{"formula": "V_N near the interfaces of Si3N4 on polar-terminated GaN", "case": "depth 1.5 Å in a-Si3N4 from interface 1 with the Ga face (0001) of GaN", "xc": "HISS", "remark": "one site in one model; shallow levels aren't counted; the defect moves or rebonds away from this site", "stable charge with the Fermi level at the VBM of GaN [e]": 1, "stable charge with the Fermi level at the CBM of GaN [e]": -1}